DFT results

optB88-vdW gives VFe3N (P4/mmm) (remark: doubtful) a near-Fermi-level density of states (DOS, window half-width ≈ 0.4 eV) of 1.092 states/eV per atom, a near-EF spin polarization of -8.55 % and a maximum atom-resolved spin moment of 2.391 μB. AM05 gives In substituting for Si in Ti2SiGe (Pmmm) (1 in 8) a near-Fermi-level density of states (DOS, window half-width ≈ 0.4 eV) of 0.655 states/eV per atom. GGA-PBE predicts that AgPd3 (Pm-3m) has a near-Fermi-level density of states (DOS, window half-width ≈ 0.4 eV) of 0.931 states/eV per atom. WC predicts that CaCuP (P63/mmc) (remark: doubtful: the average over energy may be far from the value at the Fermi level itself, and can even change the other way) has a near-Fermi-level density of states (DOS, window half-width ≈ 0.4 eV) of 0.194 states/eV per atom. optB88-vdW predicts that Se substituting for S in pyrite cobalt disulphide (dopant: Se, 12.5%) has a near-Fermi-level density of states (DOS, window half-width ≈ 0.4 eV) of 0.600 states/eV per atom, a near-EF spin polarization of 16.38 % and a maximum atom-resolved spin moment of 0.806 μB. GGA-PBEsol gives PtNiAl2 (Pmn21) a near-Fermi-level density of states (DOS, window half-width ≈ 0.4 eV) of 0.362 states/eV per atom. BLYP predicts that a neutral Ga-on-As antisite (next to 4 Al) in GaAl3N2As2 (R3m) (32-atom cell) has a near-Fermi-level density of states (DOS, window half-width ≈ 0.4 eV) of 0.142 states/eV per atom. PBE+D3(BJ) gives As substituting for Se (site 2 of 3) in ordered HfSe1.5Te0.5 (P3m1) (substituted fraction x = 1/12) a near-Fermi-level density of states (DOS, window half-width ≈ 0.4 eV) of 0.226 states/eV per atom. GGA-PBE predicts that In substituting for W (site 1 of 2) in ordered Mo0.5W0.5N (P3m1) (substituted fraction x = 1/8) has a near-Fermi-level density of states (DOS, window half-width ≈ 0.4 eV) of 0.362 states/eV per atom. GGA-PBEsol predicts that Ge substituting for Si (next to 1 Mo, 5 Pt and 2 Si) in MoPt2Si3 (Pmc21) (substituted fraction x = 1/12) has a near-Fermi-level density of states (DOS, window half-width ≈ 0.4 eV) of 0.220 states/eV per atom. GGA-PBEsol gives N substituting for C in NbWCSi (Pmm2) (12.5% N) a near-Fermi-level density of states (DOS, window half-width ≈ 0.4 eV) of 0.425 states/eV per atom. GGA-PBEsol gives Mn substituting for Co in YCo2B2 (I4/mmm) (substituted fraction x = 1/10) a near-Fermi-level density of states (DOS, window half-width ≈ 0.4 eV) of 0.444 states/eV per atom. DFT-LDA gives Bi substituting for Nb (next to 3 C and 2 N) in Nb3VC2N2 (P-6m2) (8.33% Bi) a near-Fermi-level density of states (DOS, window half-width ≈ 0.4 eV) of 0.506 states/eV per atom. GGA-PBEsol predicts that Zn substituting for Fe in L21 MnFe2Al (substituted fraction x = 1/16) (remark: not the ground state) has a near-Fermi-level density of states (DOS, window half-width ≈ 0.4 eV) of 0.892 states/eV per atom, a near-EF spin polarization of 69.52 %, a net μ_spin per cell of 16.11 μB and a maximum atom-resolved spin moment of 2.134 μB. GGA-PBEsol gives a neutral S vacancy (next to 1 Mo and 2 Ta) in a sheet of TaWMoS6 (27-atom cell) a near-Fermi-level density of states (DOS, window half-width ≈ 0.4 eV) of 0.406 states/eV per atom. LAK predicts that Ag2BC (P-6m2) has a near-Fermi-level density of states (DOS, window half-width ≈ 0.4 eV) of 0.174 states/eV per atom. DFT-LDA gives a neutral Mo-on-W antisite in Mo7W (Im-3m) (32-atom cell) a near-Fermi-level density of states (DOS, window half-width ≈ 0.4 eV) of 0.624 states/eV per atom. LDA (VWN) predicts that Fe3Au5 (P2/m) has a near-Fermi-level density of states (DOS, window half-width ≈ 0.4 eV) of 0.778 states/eV per atom, a near-EF spin polarization of -61.31 % and a maximum atom-resolved spin moment of 2.777 μB. rev-vdW-DF2 gives Fe6PtNi (P4/mmm) a near-Fermi-level density of states (DOS, window half-width ≈ 0.4 eV) of 1.019 states/eV per atom, a near-EF spin polarization of -54.97 % and a maximum atom-resolved spin moment of 2.752 μB. r²SCAN predicts that W substituting for Ti in titanium monosilicide (Cmmm) (substituted fraction x = 1/16) has a near-Fermi-level density of states (DOS, window half-width ≈ 0.4 eV) of 0.557 states/eV per atom. GGA-PBEsol gives Heusler VFe2Al a near-Fermi-level density of states (DOS, window half-width ≈ 0.4 eV) of 0.320 states/eV per atom. r²SCAN gives MgW (Cmmm) ((010) biaxial strain, ε∥ = -1%) a near-Fermi-level density of states (DOS, window half-width ≈ 0.4 eV) of 0.528 states/eV per atom. DFT-LDA gives N substituting for C (site 5 of 6) in TaTi2Si3C6 (P3m1) (dopant: N, 16.7%) (remark: doubtful) a near-Fermi-level density of states (DOS, window half-width ≈ 0.4 eV) of 0.193 states/eV per atom. GGA-PBEsol gives Ag2AuIn (F222) a near-Fermi-level density of states (DOS, window half-width ≈ 0.4 eV) of 0.289 states/eV per atom and an energy of mixing ΔE_mix (reference states: Au3In and Ag3In, both in space group I4/mmm) of -32.03 meV/atom. LAK gives a neutral missing Zr atom (next to 12 Zr) in ordered Hf0.25Zr0.75 (P-6m2) (36 atoms/cell) a near-Fermi-level density of states (DOS, window half-width ≈ 0.4 eV) of 0.799 states/eV per atom. GGA-PBEsol predicts that Sr2TiNbO6 (P4/mmm) has a near-Fermi-level density of states (DOS, window half-width ≈ 0.4 eV) of 0.201 states/eV per atom. r2SCAN+rVV10+SOC gives a neutral Al-on-Nb antisite defect in ordered Nb3Al0.5Ga0.5 (Pm-3) (32 atoms/cell) a near-Fermi-level density of states (DOS, window half-width ≈ 0.4 eV) of 0.965 states/eV per atom. PBE+D3(BJ) predicts that La2AuAgAl6 (P4mm) has a near-Fermi-level density of states (DOS, window half-width ≈ 0.4 eV) of 0.286 states/eV per atom. DFT-LDA gives a substitutional P atom in germanium (substituted fraction x = 1/32) a near-Fermi-level density of states (DOS, window half-width ≈ 0.4 eV) of 0.197 states/eV per atom. GGA-PBE gives Sn4Ge3C (P-43m) a near-Fermi-level density of states (DOS, window half-width ≈ 0.4 eV) of 0.175 states/eV per atom and an energy of mixing ΔE_mix (reference states: SnC and SnGe, both in space group F-43m) of 148.0 meV/atom. GGA-PBE gives InB2N3 (Cm) a near-Fermi-level density of states (DOS, window half-width ≈ 0.4 eV) of 0.091 states/eV per atom. GGA-PBE gives Al substituting for Si (site 5 of 5) in Si7C (Amm2) (substituted fraction x = 1/28) a near-Fermi-level density of states (DOS, window half-width ≈ 0.4 eV) of 0.137 states/eV per atom.